First-principles data

We ran rSCAN on NbNi$_{9}$In$_{2}$ [P4/mmm, no. 123] (remark: doubtful: it includes the strain energy of another functional's geometry) and found that its formation energy per atom is -0.16 eV/atom.

When SnSiO4 [P321] (on the lattice of GeSiO4) is calculated with PBE0, the calculated lowest direct bandgap is 4.781 eV.

We ran PBE+U on MnCoSiO$_{4}$ [Pnma, no. 62] and found that its a-axis length is 10.37 Å, its b lattice parameter is 6.201 Å and its lattice constant c is 4.942 Å.

We ran DFT-PBEsol on ordered Ge$_{0.5}$Si$_{2.5}$N$_{4}$ [I-4, no. 82] (biaxially strained by +0.8% in the (001) plane) and found that its mean atomic volume is 9.9 Å^3/atom.

When ordered Ga$_{1.5}$Al$_{0.5}$O$_{3}$ [Cm, no. 8] (at p = 7.5 GPa) is calculated with PET-OMAD-S+D3(BJ) (machine-learned potential), the mean atomic volume is 9.7 Å^3/atom.

When Mo$_{3}$Co [Pm-3n, no. 223] is calculated with vdW-DF-C09, the total magnetic moment per atom is 0.25 μB per atom.

We ran DFT-r2SCAN on CsCuMnF6 [C2/c] and found that its total magnetic moment per atom is 0.00 μB per atom.

When Nb$_{6}$AsP$_{5}$ [Imm2, no. 44] (uniaxial strain ∥ [010]: +2.4%) is calculated with DFT-PBEsol, the density of states within about 0.4 eV of the Fermi energy is 0.263 states/eV per atom, the ΔE vs. the undeformed cell is 6.571 meV per atom and the uniaxial tensile stress (negative in compression) is 5.678 GPa.